Within PBE+D3(BJ), a nanosheet of AlCl3 (aluminum chloride) in C2/m, #12 (layer count 1) is found to have an ionization energy of 7.91 eV.
the In-Au-Pd-Sn compound InAuPdSn in P3m1, #156 was studied in PET-MAD-S 1.6 (machine-learned potential), where its lowest optical phonon at the zone centre (negative if imaginary) equals 79.48 cm⁻¹.
Within DFT-PBEsol, the (100) surface plane of ordered Ta0.5Nb0.5P in Imm2, #44 (5.0 Å slab) is found to have a work function of 4.58 eV.
Within hybrid DFT (HSE06), a nanosheet of Bi2Sb4TeSe8 is found to have a calculated band gap of 1.01 eV.
Within optB86b-vdW, V3BiSb (vanadium bismuth antimonide) in R-3m, #166 (remark: doubtful: it includes the strain energy of another functional's geometry) is found to have a formation energy of 0.02 eV/atom.
Within HSE06@PBE, the (010) surface of In2AlP3 in Imm2 (12.2 Å film) is found to have an ionization energy of 5.70 eV.
Within revPBE, a thin (0001)-oriented layer of VSi2 (vanadium silicide) (~8 Å thick, outermost V replaced by Nb) is found to have a calculated band gap of 0.00 eV.
Within DFT-PBE, the Ni-Mg compound NiMg in Pm-3m, #221 is found to have a density of states within about 0.2 eV of the Fermi level of 0.584 states/eV per atom and a mean Fermi velocity of 4.138 10⁵ m/s.
A neutral P vacancy in GaP (gallium phosphide) in R-3m, #166 (in-plane strain: +0.75% biaxial, plane: (0001), cell size: 28 atoms, μ_Ga at the Ga-rich limit) was studied in SCAN (remark: doubtful: it includes the strain energy of another functional's geometry), where its formation energy equals 2.28 eV.
Within AM05, a nanosheet of BiSb3Te6 is found to have an electron affinity of 4.04 eV.
Ti at the W position (site 1 of 3) in TaW3GeSi7 in Cm, #8 (11.1% Ti doping) was studied in DFT (r2SCAN), where its lattice constant a equals 8.584 Å, its lattice constant b equals 3.241 Å, its lattice constant c equals 12.56 Å, its mean distance from the doped site to its 10 nearest neighbours equals 2.627 Å and its change in volume per atom equals 0.327 %.
Hg2Mg5ZnS4Se4 in Imm2 was studied in DFT-PBEsol, where its mean electron effective mass equals 0.14 m_e.
The (10-10) surface plane of Sc2AlN3 (scandium aluminum nitride) in P-3m1, #164 (8.1 Å slab) was studied in DFT-PBE, where its ionization energy equals 3.91 eV.
Within DFT (r2SCAN), a neutral Si-on-W antisite (site 2 of 3) in WSiC2 in P3m1 (48-atom cell) is found to have a density of states within about 0.4 eV of the Fermi level of 0.324 states/eV per atom.
Within PBE+D3(BJ), SnPtSe4 (tin platinum selenide) in C2/m, #12 is found to have a density of states at the Fermi level of 0.119 states/eV per atom.
Within DFT (r2SCAN), a neutral As vacancy in BaAgAs (barium silver arsenide) in P63/mmc, #194 (24-atom supercell, referenced to the pure elements) is found to have a formation energy of 3.45 eV.
Within WC, the (110) surface plane of zinc-blende GaBi in F-43m, #216 (4.6 Å slab) is found to have an ionization energy of 4.25 eV.
The (100) surface of BaHfTe3 in Pnma (12.0 Å film) was studied in PBE0@PBE, where its ionization energy equals 5.76 eV.
In3GaPSb3 in Pmm2, #25 was studied in DFT (r2SCAN), where its highest zone-centre vibration of the computed cell equals 304.7 cm⁻¹.
Within DFT (r2SCAN), α-AgGaO2 in R-3m, #166 is found to have a calculated band gap of 1.09 eV. Experiment gives AgGaO2 (R-3m) a band gap of 2.4 eV (α).
Within PBE+D3(BJ), AlNbTe4 in P2/m is found to have a density of states within about 0.2 eV of the Fermi level of 0.416 states/eV per atom.
Within DFT (r2SCAN), the (10-10) surface plane of wurtzite InSb (12.0 Å slab) is found to have an ionization energy of 4.73 eV. Experimentally, InSb (F-43m) has an ionisation energy of 4.8 eV (photoemission threshold).
Al at the Ge position in ordered Si0.5Ge0.5 in Iba2, #45 (substitution level 1/16) was studied in DFT-PBE, where its density of states within about 0.4 eV of the Fermi level equals 0.143 states/eV per atom.
Within DFT-PBEsol, the W-Pb compound WPb2 in P6222, #180 is found to have a volume of 21.6 Å³/atom.